Within r2SCAN ΔSCF on r2SCAN+rVV10 geometries, a surface N atom (bonded to 2 H and Si, and to Hf of the adsorbate; donating an H bond to N; 0.1 Å above the adsorbate-free surface's top heavy atom; one of 2 alike) beside the adsorbed product of the step Hf-N-H* + SiH2I2 → Hf-N-SiH2I* + HI (earlier: HfCl4 binds at N-H and loses Cl as HCl, then NH3 replaces the grafted group's Cl with NH2, releasing HCl (three times)) on (0001)-oriented β-Si₃N₄ with surface concentrations of 6.0 × 10¹⁴ NH₂/cm² and 6.0 × 10¹⁴ NH/cm² (at a coverage of 0.67/nm²) (remark: its lab check passed, but had no case like this; the product may have lower forms) is found to have a core-level N 1s binding energy (from the vacuum level of the adsorbate-free surface, calibrated to one measured line) of 402.13 eV, a core-level N 1s binding-energy shift (relative to the substrate's own line) of 1.71 eV, an initial-state part of the N 1s shift (relative to the substrate's own line) of 1.06 eV and a final-state (screening) part of the N 1s shift (relative to the substrate's own line) of 0.65 eV.